r2SCAN meta-GGA gives a neutral vacancy on the O sublattice (next to 2 Cd and 2 Zn) in CdZnO2 [Cmmm] (calculated in a cell of 32 atoms) a mean outward shift of the defect site's first shell of neighbours of -0.132 Å and a largest shift of a host atom of 0.340 Å.
PET-OMAD-S (machine-learned potential) gives SrZn2Al2 [I4/mmm] a bulk modulus of 59 GPa.
r²SCAN+D3(BJ)-ATM gives a neutral vacancy on the C sublattice in a sheet of Ti2CF2 (45-atom supercell, referenced to the pure elements) a formation energy of 3.36 eV.
r²SCAN+rVV10 predicts that Mn substituting for Sc (next to 4 Ni, 1 Pd and 3 Zn) in Sc4PdNi2Zn [R-3m] (1 in 16) has a density of states within about 0.4 eV of the Fermi level of 0.649 states/eV per atom, a spin polarisation near the Fermi level of -0.30 %, a net spin moment of the cell of 4.587 μB and a largest spin moment on one atom of 4.154 μB.
HSE06 hybrid DFT predicts that the (11-20) surface plane of Hf2NiCu3Al2 [P3m1] (6.2 Å slab) has a work function of 4.60 eV.
HSE06 hybrid DFT gives a neutral H interstitial defect in Ca2Pd3Bi [R-3m] (calculated in a cell of 24 atoms) a density of states within about 0.4 eV of the Fermi level of 0.348 states/eV per atom.
HSE06 hybrid DFT gives the (11-20) surface plane of LaTlSeTe [R3m] (11.2 Å slab) a calculated band gap of 1.74 eV.
DFT-LDA predicts that a neutral vacancy on the At sublattice in LaSAt [R-3m] (calculated in a cell of 24 atoms) (remark: doubtful: the moment doesn't fit the electron count, so bands are partly filled on this k-mesh) has a calculated widest gap near the Fermi level of 2.111 eV and a calculated gap between filled and empty levels of 0.000 eV.
MS0 gives the (010) surface plane of Hf2TiN [Immm] (6.1 Å slab) a density of states within about 0.2 eV of the Fermi level of 0.695 states/eV per atom.
r2SCAN meta-GGA gives Ga6N5Sb [Pm] a density of states within about 0.4 eV of the Fermi level of 0.103 states/eV per atom.
PET-MAD-S 1.6 (machine-learned potential) predicts that LaRu2GeN [Cmcm] has a volume of 16.1 Å³/atom.
DFT-LDA gives the (110) surface plane of BaPdS2 [Cmcm] (11.3 Å slab) an electron affinity of 3.08 eV.
r²SCAN+rVV10 predicts that a neutral vacancy on the Si sublattice (site 4 of 7) in PdNi7GeSi7 [Pm] (calculated in a cell of 32 atoms) has a density of states within about 0.4 eV of the Fermi level of 0.289 states/eV per atom.
r²SCAN+SOC predicts that a neutral Pt interstitial in Sr2Pt4Ga3As [C222] (30-atom supercell, referenced to the pure elements) (remark: doubtful: it includes the strain energy of another functional's geometry) has a formation energy of 1.14 eV.
optB88-vdW predicts that Hf3Pb [Pm-3m] has a bulk modulus of 103 GPa.
HSE06 hybrid DFT gives Sb at the Te position (4-fold site) in Tl2SnTe5 [Fmmm] (1 of 20 replaced) (remark: doubtful: it includes the strain energy of another functional's geometry) a substitution energy of 0.28 eV.